{"formula": "rhombohedral Ti3Ta3Al2", "sg": "R32, no. 155", "xc": "DFT-r2SCAN", "ΔE_f [eV per atom]": -0.2}